Simulation summary

AgAuCuSbTe4 [P222] by DFT-HSE06 → formation energy per atom 0.0 eV per atom
Ag2In [Immm] by DFT-PBEsol (remark: doubtful) → average vF 11.94 10⁵ m/s